First-principles data

HfMnSb$_{2}$ (P-3m1) by r²SCAN → B$_{0}$ 67 GPa
Fe3Ir4 (I4/mmm), (107) surface by r²SCAN → meta-GGA (r2SCAN) adsorption energy for *F -1.224 eV
DySbTe$_{2}$Se (R-3m) by r2SCAN+rVV10 → mass density 6.50 g/cm3
Cu$_{2}$PSe$_{3}$(101) slab (Imm2) by the study of adsorption in HSE06+D4 (starting from r2SCAN's structures) → H adsorption energy (HSE06+D4) -0.84 eV
MnZn$_{15}$(10-10) slab (P-6m2) by r²SCAN (remark: on the second side of (10−10), O next to Zn, H to Mn and Zn) → r²SCAN barrier height E$_{b}$ for dissociative chemisorption of gaseous H$_{2}$O 0.76 eV, dissociation barrier of adsorbed H$_{2}$O (r2SCAN) 0.94 eV, r²SCAN transition state energy for dissociative chemisorption of H$_{2}$O 0.756 eV
Y$_{2}$C electride by r2SCAN+rVV10 → B$_{0}$ 67 GPa
Rb$_{2}$MgCl$_{4}$ (I4/mmm) by r²SCAN → V/N 28.9 Å^3/atom
Ni$_{5}$MnO$_{4}$(BO$_{3}$)$_{2}$ (Pnma) by r2SCAN+U → maximum on-site magnetic moment 2.67 μ_B, μ_0M_s 0.00 T, energy by which FM order is favored over the best competing order -35 meV per magnetic atom